Computed values

[r2SCAN (Freysoldt)] threefold vacancy in HfO2, 6 nm on 3 nm of SiO2: binding energy = 0.000 eV, memory window = 4.50 V, log₁₀(retention time/s) = 6.22, log10 erase time (s) = -0.453